1. tetragonal CaPtFeSi₂ (space group I4̄m2, No. 119): DFT (PBEsol) C33 223.0 GPa, C44 83.25 GPa, isotropic Poisson ratio (VRH) 0.241, isotropic aggregate VP 5.813 km/s, shear sound speed (polycrystalline) 3.396 km/s, Debye temperature derived from elastic moduli 446.9 K
2. tetragonal BaAg₂Se₂ (space group I4/mmm, No. 139): r2SCAN meta-GGA C33 87.24 GPa, C44 15.68 GPa, isotropic Poisson ratio (VRH) 0.327, isotropic aggregate VP 3.444 km/s, shear sound speed (polycrystalline) 1.746 km/s, Debye temperature derived from elastic moduli 199.1 K